- Ge2Si7C (space group R3m): vdW-DF3-opt2 near-Fermi-level density of states (DOS, window half-width ≈ 0.2 eV) 0.069 states/eV per atom
- LaNi2 (space group Fd-3m), with the lattice vectors of LaRh2: rVV10 near-Fermi-level density of states (DOS, window half-width ≈ 0.2 eV) 0.613 states/eV per atom, largest on-site spin moment 0.000 μB
- ordered NiAl0.5Ga0.5 (space group P4/mmm): DFT-PBEsol near-Fermi-level density of states (DOS, window half-width ≈ 0.2 eV) 0.426 states/eV per atom, mean Fermi speed 6.667 10⁵ m/s
- CeAg2Cd (space group Fm-3m): DFT (r2SCAN) near-Fermi-level density of states (DOS, window half-width ≈ 0.2 eV) 0.989 states/eV per atom, mean Fermi speed 3.710 10⁵ m/s, spin polarization P close to the Fermi level 8.47 %, largest on-site spin moment 1.056 μB
- TiPd2 (space group I4/mmm), uniaxial strain ε = -3% along [001]: AM05 near-Fermi-level density of states (DOS, window half-width ≈ 0.2 eV) 0.700 states/eV per atom, mean Fermi speed 3.192 10⁵ m/s, energy relative to the unstrained structure 7.158 meV/atom, uniaxial stress (+ tensile, − compressive) -5.325 GPa
- VTi3C4 (space group Cmmm): DFT-PBEsol near-Fermi-level density of states (DOS, window half-width ≈ 0.2 eV) 0.315 states/eV per atom, G_VRH 205.4 GPa, modulus of elasticity (Hill average) 496.1 GPa, ν_VRH 0.208, polycrystalline longitudinal elastic wave velocity v_l 10.29 km/s, shear sound speed (polycrystalline) 6.246 km/s
- ZrIr2 (space group Cmmm): DFT (LDA) near-Fermi-level density of states (DOS, window half-width ≈ 0.2 eV) 0.594 states/eV per atom
- YAg5As (space group P4/mmm): LDA (VWN) near-Fermi-level density of states (DOS, window half-width ≈ 0.2 eV) 0.460 states/eV per atom
- Si5CGe4 (space group R3m): hybrid DFT (HSE06) near-Fermi-level density of states (DOS, window half-width ≈ 0.2 eV) 0.034 states/eV per atom
- Mn2Co3Al (space group Cmmm): DFT (r2SCAN) near-Fermi-level density of states (DOS, window half-width ≈ 0.2 eV) 0.427 states/eV per atom, spin polarization P close to the Fermi level 57.68 %, largest on-site spin moment 3.007 μB
- RhNi2Al3 (space group P4/mmm): vdW-DF-C09 near-Fermi-level density of states (DOS, window half-width ≈ 0.2 eV) 0.392 states/eV per atom
- Sr2AuZn (space group Amm2): HISS+SOC near-Fermi-level density of states (DOS, window half-width ≈ 0.2 eV) 0.537 states/eV per atom, mean Fermi speed 4.675 10⁵ m/s
- TaNb2MoP4 (space group Pmm2): DFT (LDA) near-Fermi-level density of states (DOS, window half-width ≈ 0.2 eV) 0.332 states/eV per atom
- Zr3SSeTe4 (space group P3m1), biaxial ε_∥ = -2%, (0001) plane: DFT (LDA) near-Fermi-level density of states (DOS, window half-width ≈ 0.2 eV) 0.348 states/eV per atom, energy relative to the unstrained structure 7.455 meV/atom, average in-plane stress (tensile positive) -2.137 GPa
- NbPd2 (space group Immm), biaxial ε_∥ = -1%, (100) plane: OFR2 near-Fermi-level density of states (DOS, window half-width ≈ 0.2 eV) 0.609 states/eV per atom, mean Fermi speed 5.399 10⁵ m/s, energy relative to the unstrained structure 3.707 meV/atom, average in-plane stress (tensile positive) -3.653 GPa
- BaBe2Sb2 (space group I4/mmm): optB88-vdW near-Fermi-level density of states (DOS, window half-width ≈ 0.2 eV) 0.074 states/eV per atom
- infinite-layer CaCuO2, biaxial ε_∥ = -1.6%, (110) plane: DFT-PBEsol near-Fermi-level density of states (DOS, window half-width ≈ 0.2 eV) 0.174 states/eV per atom, mean Fermi speed 6.710 10⁵ m/s, direction-averaged Drude plasma frequency 4.418 eV, mean ρ_0 × λ over crystal directions 17.82 10⁻¹⁶ Ω m², energy relative to the unstrained structure 5.148 meV/atom, average in-plane stress (tensile positive) -4.640 GPa
- NiAs-type CrTe (space group P63/mmc): BEEF-vdW near-Fermi-level density of states (DOS, window half-width ≈ 0.2 eV) 0.409 states/eV per atom, mean Fermi speed 3.980 10⁵ m/s, spin polarization P close to the Fermi level 90.45 %, largest on-site spin moment 3.798 μB; vs experimental value: ordered moment 2.45 μB (NiAs type, for Cr)
- MgHfGa2 (space group P4/mmm): DFT (r2SCAN) near-Fermi-level density of states (DOS, window half-width ≈ 0.2 eV) 0.310 states/eV per atom, mean Fermi speed 7.655 10⁵ m/s, direction-averaged Drude plasma frequency 5.804 eV, ω_p (basal plane) 5.621 eV, c-axis unscreened plasma energy 6.154 eV, mean ρ_0 × λ over crystal directions 13.65 10⁻¹⁶ Ω m²
- Cu2CdPbS2Se2 (space group Fmm2): LAK near-Fermi-level density of states (DOS, window half-width ≈ 0.2 eV) 0.207 states/eV per atom
- TiRuAl (space group Cmcm): AM05 near-Fermi-level density of states (DOS, window half-width ≈ 0.2 eV) 0.645 states/eV per atom
- LaIr3Cu2 (space group P6/mmm): r²SCAN+rVV10 near-Fermi-level density of states (DOS, window half-width ≈ 0.2 eV) 0.724 states/eV per atom
- Ba2ZnIn3 (space group Cm): DFT (r2SCAN) near-Fermi-level density of states (DOS, window half-width ≈ 0.2 eV) 0.454 states/eV per atom, direction-averaged Drude plasma frequency 2.897 eV, mean ρ_0 × λ over crystal directions 30.39 10⁻¹⁶ Ω m²
- ZrTiPbN2 (space group Cmcm), with the lattice vectors of ZrTiPbO2: BEEF-vdW near-Fermi-level density of states (DOS, window half-width ≈ 0.2 eV) 0.426 states/eV per atom
- Fe2CoIr6 (space group P-31m), biaxial ε_∥ = +3%, (0001) plane: WC near-Fermi-level density of states (DOS, window half-width ≈ 0.2 eV) 1.051 states/eV per atom, spin polarization P close to the Fermi level -10.50 %, largest on-site spin moment 2.591 μB
- TaW2MoN4 (space group Amm2): DFT (r2SCAN) near-Fermi-level density of states (DOS, window half-width ≈ 0.2 eV) 0.416 states/eV per atom
- MgZrIrCu (space group F-43m): rMGGAC near-Fermi-level density of states (DOS, window half-width ≈ 0.2 eV) 0.606 states/eV per atom, mean Fermi speed 4.377 10⁵ m/s
- In5NAs4 (space group Imm2): DFT-PBEsol near-Fermi-level density of states (DOS, window half-width ≈ 0.2 eV) 0.037 states/eV per atom, G_VRH 27.94 GPa, modulus of elasticity (Hill average) 73.04 GPa, ν_VRH 0.307, Vickers hardness (empirical model) 4.220 GPa, polycrystalline longitudinal elastic wave velocity v_l 4.131 km/s
- ZrTi2PdO (space group I4/mcm): DFT-PBEsol near-Fermi-level density of states (DOS, window half-width ≈ 0.2 eV) 0.837 states/eV per atom, G_VRH 60.68 GPa, modulus of elasticity (Hill average) 163.8 GPa, elastic stiffness coefficient c11 277.2 GPa, elastic stiffness coefficient c12 149.8 GPa, elastic stiffness coefficient c13 124.3 GPa
- ordered Hf0.5Ti0.5SeTe (space group P3m1): DFT (r2SCAN) near-Fermi-level density of states (DOS, window half-width ≈ 0.2 eV) 0.264 states/eV per atom
- Nb2Ni (space group I4/mcm): DFT-PBEsol near-Fermi-level density of states (DOS, window half-width ≈ 0.2 eV) 1.178 states/eV per atom, G_VRH 65.42 GPa, modulus of elasticity (Hill average) 177.6 GPa, elastic stiffness coefficient c11 297.5 GPa, elastic stiffness coefficient c12 180.9 GPa, elastic stiffness coefficient c13 145.9 GPa
- SbRh3 (space group Pm-3m): PBEsol+SOC near-Fermi-level density of states (DOS, window half-width ≈ 0.2 eV) 0.622 states/eV per atom, mean Fermi speed 3.061 10⁵ m/s